{"formula": "orthorhombic MgIrLiZn", "sg": "F222, No. 22", "xc": "r2SCAN+rVV10", "remark": "doubtful: it includes the strain energy of another functional's geometry", "ΔH_mix relative to MgIrZn2 (I4/mmm) and MgIrLi2 (I4/mmm) [meV per atom]": -46.45}